First-principles data

crystal & symmetry & functional & result \\
\hline
EuHfN$_{2}$ & R$\bar{3}$m & r²SCAN & cell volume per atom 13.6 Å³/atom \\
Ca2MnSbO6 & P-1 & r2SCAN+U & total magnetic moment per atom 0.40 μ_B/atom \\
AgInBr2 & Cmcm & HSEsol & total magnetic moment per atom 0.00 μ_B/atom \\
HfMoO4(TeO3) & P3 & r²SCAN & ion-clamped dielectric constant 3.30 \\